Computed values

6.25 cat.% La + 6.25 cat.% Sc co-doped tetragonal ZrO2 (P42/nmc) with compensating O vacancies on 3.12% of O sites, unstressed, disorder represented by a single Zr28La2Sc2O62 quasirandom cell / r2SCAN+rVV10 (remark: the tetragonal cell is distorted, and is tetragonal only on average) / mean atomic charge of La from Bader analysis 2.15 e / mean atomic charge of Zr from Bader analysis 2.69 e / mean atomic charge of Sc from Bader analysis 2.12 e / mean atomic charge of O from Bader analysis -1.35 e
Pca21-phase ZrO2 doped with 3.12% La and 3.12% Sc (cation-site basis) and containing 1.56% compensating O vacancies (O-site basis), unstressed, disorder represented by a single Zr30LaScO63 quasirandom cell / r2SCAN+rVV10 / mean atomic charge of La from Bader analysis 2.12 e / mean atomic charge of Zr from Bader analysis 2.69 e / mean atomic charge of Sc from Bader analysis 2.14 e / mean atomic charge of O from Bader analysis -1.35 e